Computed values

α-cristobalite SiO2 (101) with a trimethylsiloxy grafting density of 2.4 nm⁻² and a surface OH density of 2.4 nm⁻², C atom (in a molecule with no bond to the surface; bonded to 2 H and 2 C; one of 2 alike) of intact adsorbed BuNH2, coverage 0.61 per nm² by HSE06 ΔSCF on r2SCAN+rVV10 geometries (remark: not checked against measurements; one of several forms of this termination) => core-level C 1s binding-energy shift (relative to C bonded to 2 H and 2 C in gaseous BuNH2, a mean over 2 such atoms) -0.82 eV
anatase TiO2(001) hydroxylated to 4.7 terminal OH groups/nm², C atom (in C9H24N3Ti; bonded to 2 H, N and C; one of 3 alike) of the adsorbed product of the step O-H* + Ti(NEtMe)4 → O-Ti(NEtMe)3* + HNEtMe, coverage 0.78 per nm² by r2SCAN ΔSCF on r2SCAN+rVV10 geometries (remark: not checked against measurements; the real surface's full reconstruction is left out; the product may have lower forms) => core-level C 1s binding-energy shift (relative to C bonded to 2 H, N and C in gaseous Ti(NEtMe)4) -0.13 eV, initial-state part of the C 1s shift (relative to C bonded to 2 H, N and C in gaseous Ti(NEtMe)4) 0.79 eV, final-state (screening) part of the C 1s shift (relative to C bonded to 2 H, N and C in gaseous Ti(NEtMe)4) -0.92 eV
α-Al2O3 with a hydroxylated (0001) facet carrying terminal OH at 5.1 nm⁻² and bridged OH at 5.1 nm⁻², C atom (in C4H13N2Si; bonded to 3 H and N; one of 4 alike) of the adsorbed product of the step O-H* + SiH(NMe2)3 → O-SiH(NMe2)2* + HNMe2, coverage 0.73 per nm² by HSE06 ΔSCF on r2SCAN+rVV10 geometries (remark: not checked against measurements; the product may have lower forms) => C 1s core-level shift relative to C bonded to 3 H and N in gas-phase SiH(NMe2)3 -0.40 eV
bare Cu(110), C atom (in C2H6Al; bonded to 3 H and Al) of the adsorbed product of the step AlMe3 → AlMe2* + Me*, coverage 0.93 per nm² by RPBE ΔSCF on r2SCAN+rVV10 geometries (remark: not checked against measurements; the product may have lower forms) => vacuum-referenced C 1s BE shift (adsorbate-free substrate's work function added) from the vapor-phase AlMe3 value for C with bonds to 3 H and Al -1.75 eV
Cu2O(111) (clean surface), C atom (in C4H10AlO; bonded to 3 H and C, and to Cu of the surface) of reacted AlMe2(OiPr) (split into C4H10AlO (on Cu and O) and CH3 (on O)), coverage 0.81 per nm² by HSE06 ΔSCF on r2SCAN+rVV10 geometries (remark: not checked against measurements; another termination may be more stable; the surface is metastable, as it has a lower form; includes a rearrangement of the slab; other products may be lower) => C 1s BE shift from gas-phase Al(CH3)2(OiPr) (reference atom: C bonded to 3 H and C) 0.22 eV
F-terminated monoclinic HfO2(001) (7.6 bridging F/nm²), C atom (bonded to 3 H and C; C-C 1.54 Å) of intact adsorbed ZnEt2, coverage 0.95 per nm² by PBEsol ΔSCF on r2SCAN+rVV10 geometries (remark: not checked against measurements; one of several forms of this termination; the surface is metastable, as it has a lower form) => C 1s binding energy shift vs. C bonded to 3 H and C in gas-phase DEZ -0.52 eV
clean (110) surface of tantalum, C atom (in C2H5; bonded to 2 H and C, and to 3 Ta of the surface) of reacted ZnEt2 (split into C2H5Zn (on Ta) and C2H5 (on Ta)), coverage 0.81 per nm² by r2SCAN ΔSCF on r2SCAN+rVV10 geometries (remark: not checked against measurements; other products may be lower) => core-level C 1s binding-energy shift (relative to C bonded to 2 H, C and Zn in gaseous ZnEt2, after adding the adsorbate-free surface's work function) -0.02 eV, initial-state part of the C 1s shift (relative to C bonded to 2 H, C and Zn in gaseous ZnEt2, after adding the adsorbate-free surface's work function) 2.87 eV, final-state (screening) part of the C 1s shift (relative to C bonded to 2 H, C and Zn in gaseous ZnEt2, after adding the adsorbate-free surface's work function) -2.89 eV
clean (110) surface of molybdenum, C atom (bonded to 3 H and F) of intact adsorbed CH3F, coverage 0.89 per nm² by RPBE ΔSCF on r2SCAN+rVV10 geometries (remark: not checked against measurements) => ΔBE(C 1s) vs. C bonded to 3 H and F in CH3F(g) (adsorbate-free surface work function added) -2.14 eV
hydroxylated monoclinic ZrO2(-111), with 4.5 bridging OH per nm², C atom (in C6H16HfN2; bonded to 3 H and N; one of 2 alike) of the adsorbed product of the step O-H* + O-Hf(NEtMe)3* → (O)2Hf(NEtMe)2* + HNEtMe (earlier: Hf(NEtMe)4 binds at O-H and loses NEtMe as HNEtMe), coverage 0.75 per nm² by r2SCAN ΔSCF on r2SCAN+rVV10 geometries (remark: not checked against measurements; the product may have lower forms) => C 1s core-level shift (CLS) vs. C bonded to 3 H and N in gas-phase TEMAH, averaged over 4 such atoms -0.80 eV, initial state contribution to the C 1s XPS shift relative to C bonded to 3 H and N in Hf(NEtMe)4 vapour, mean of 4 such atoms 0.02 eV, ΔE_FS for C 1s relative to C bonded to 3 H and N in gaseous Hf(NEtMe)4, mean of 4 such atoms -0.82 eV
bare AlN(10-10), C atom (bonded to 3 F and C; one of 2 alike) of intact adsorbed hexafluoroacetylacetone (enol), coverage 1.08 per nm² by PBEsol ΔSCF on r2SCAN+rVV10 geometries (remark: not checked against measurements; at best metastable, as a reacted form is lower; less sure, as electrons probably drifted into a level that the hole pulls down) => C 1s core-level shift relative to C bonded to 3 F and C in gas-phase Hhfac, averaged over 2 such atoms -1.62 eV
Ru(0001)-(1×1)-H with H in all fcc hollows, C atom (in C12H31MoN4, which has no bond to the surface; bonded to N and 3 C; one of 2 alike) of reacted Mo(NtBu)2(NMe2)2 (turned into C12H31MoN4 (with H from the slab, with no bond to the surface)), coverage 0.63 per nm² by PBEsol ΔSCF on r2SCAN+rVV10 geometries (remark: not checked against measurements; other products may be lower; the hole is probably overscreened in this small cell; a charge-transfer final state, so the main line may lie higher) => core-level C 1s binding-energy shift (relative to C bonded to N and 3 C in gaseous Mo(NtBu)2(NMe2)2, after adding the adsorbate-free surface's work function) 0.69 eV
bare β-Si3N4(0001), C atom (bonded to 3 H and C; 2.0 Å above the adsorbate-free surface's top heavy atom; one of 2 alike) of intact adsorbed AlEt3, coverage 0.67 per nm² by PBEsol ΔSCF on r2SCAN+rVV10 geometries (remark: not checked against measurements; the surface is metastable, as it has a lower form; at best metastable, as a reacted form is lower) => C 1s chemical shift ΔE_b against C with 3 H and one C as neighbours in a free triethylaluminium (TEAl) molecule 0.46 eV